At the HSE06 at r²SCAN's lattice level, the hydrogen-vacancy pair (Hᵢ–V_Ga) in cubic GaSb (-2 charge state, C_3v configuration) shows a bond length H-Sb (at the defect, 64-site cell, one k-point) of 1.709 Å.